First-principles data

1. bare CoSi2(111), ending in a Si-Co-Si trilayer, surface Co atom (bonded to 7 Si, and to Hf of the adsorbate; 0.6 Å below the adsorbate-free surface's top heavy atom; one of 3 alike) beside intact adsorbed Hf(NMe2)4, coverage 0.91 per nm²: r²SCAN+rVV10 shortest Co–Si bond length 2.26 Å, distance from Co to its farthest bonded Si neighbor 2.34 Å, surface–adsorbate Co–Hf bond length 3.20 Å